DFT results

Compound & Symmetry & System & Functional & Remark & Result \\
\hline
MnFe3Co3 & No. 42 & -1.2% uniaxial strain along [010] & PBEsol & - & average volume per atom 10.8 Å3/atom \\
AgAl2S4 & No. 111 & +1% biaxial strain in the (001) plane & PBEsol & - & average volume per atom 21.5 Å3/atom \\
IrPtCo3Al5 & No. 99 & - & BEEF-vdW & - & ΔH_f -0.72 eV per atom \\
ordered NbS0.5Se0.5Te & No. 156 & +1% biaxial strain in the (0001) plane, other dimensions held & r²SCAN+rVV10 & - & calculated band gap E_g 0.00 eV \\
KPF6 & R-3 & +5.4% shear strain between [0001] and [11-20] & HSE06 & - & electron effective mass m* 0.59 m₀ \\
Ca3CrN3 & No. 63 & on the lattice of Ca3TiN3 & SCAN+rVV10 & - & magnetization M 0.14 μB per atom \\
1T-TiSe2 & P-3m1 & +1.5% uniaxial strain along [1-100] & LDA & - & near-Fermi-level density of states (DOS, window half-width ≈ 0.2 eV) 0.343 states/eV per atom; mean carrier speed at the Fermi energy 3.477 10⁵ m/s \\
K2SnBrI3 & No. 107 & - & PET-OMat-S (machine-learned potential) & - & average volume per atom 49.0 Å3/atom \\
FeV2TeO5 & No. 8 & - & rVV10 & - & magnetization M 0.42 μB per atom \\
Ti2Co & No. 139 & - & optB88-vdW+SOC & - & near-Fermi-level density of states (DOS, window half-width ≈ 0.2 eV) 0.870 states/eV per atom; maximum spin magnetic moment on a single atom 0.245 μB; largest orbital moment magnitude on any atom 0.008 μB \\
Ti2FeIr2PdZnGa & No. 24 & - & PBEsol & - & average volume per atom 13.6 Å3/atom \\
ordered GeS0.75Se0.25 & No. 25 & - & rev-vdW-DF2 & doubtful & orientationally averaged effective hole mass (harmonic average) 0.139 m₀ \\